[r2SCAN meta-GGA] a-InGaZnO4, Ga atom (bonded to 4 O; 3.30 Å from the defect) at an O vacancy (charge +2; the missing O was bonded to 3 In and 1 Ga; nearest metals In at 2.1 Å, Ga at 2.3 Å, In at 2.5 Å, In at 3.0 Å and Ga at 3.3 Å) (remark: not checked against measurements; a learned potential made the glass; includes a lasting rearrangement of the glass; without the cell's charged background, about 0.2 eV higher per unit of positive charge; with the core hole its sign may differ): initial-state gallium 1s core-electron binding energy minus its mean value in the film without defects = -0.05 eV, initial-state chemical shift of the Ga 1s XPS binding energy from the same atom's defect-free value = 0.12 eV